DFT results

ordered Mg0.5Zn0.5Hf0.5Zr0.5 (P4mm) by DFT-PBEsol → elastic constant C13 66.45 GPa, elastic constant C33 119.3 GPa, elastic constant C44 64.36 GPa, Poisson's ratio (Hill average) 0.275, longitudinal speed of sound in a polycrystal 4.281 km/s, transverse speed of sound in a polycrystal 2.387 km/s
Ti3Pd2PtIn3 (P-62m) by DFT-HSE06 → elastic constant C13 87.12 GPa, elastic constant C33 171.9 GPa, elastic constant C44 52.26 GPa, highest zone-centre vibration of the computed cell 233.1 cm⁻¹, largest spin moment on one atom 0.726 μB, Poisson's ratio (Hill average) 0.315
ZrFeSb (P63mc) by DFT-PBEsol → elastic constant C13 87.92 GPa, elastic constant C33 179.8 GPa, elastic constant C44 77.26 GPa, largest spin moment on one atom 1.039 μB, Poisson's ratio (Hill average) 0.292, longitudinal speed of sound in a polycrystal 5.195 km/s
BaPdGe2 (R-3m) by DFT-PBEsol → elastic constant C13 41.38 GPa, elastic constant C33 87.93 GPa, elastic constant C44 39.16 GPa, Poisson's ratio (Hill average) 0.335, longitudinal speed of sound in a polycrystal 3.830 km/s, transverse speed of sound in a polycrystal 1.907 km/s